Simulation summary

Crystal; Symmetry; Case; Theory; Average lattice parameter a referred to the host unit cell [angstrom]
Cu; Fm-3m, no. 225; ordered alloy formed by replacing 1 out of every 16 Cu atoms with Pd, Cu15Pd (charge state 0, space group Im-3m); RPBE; 3.696
InP; F-43m, no. 216; ordered alloy formed by replacing 1 out of every 8 In atoms with Sn, charge-neutral In7SnP8 cell with F-43m symmetry; DFT-PBEsol; 5.913